At the HSE06 level, triclinic Tb₂CuGe₄O₁₂(1 1 0) (No. 2) (O-terminated, with GeO, O and O beneath, from the bulk band edges) (remark: 4f levels left out) shows an electron affinity (EA) of 3.6 eV. According to r²SCAN, the (11-20) surface of Cu3VTe3S (R3m) (ending in CuTe over CuVTeS, from the bulk band edges) has an electron affinity (EA) of 3.7 eV.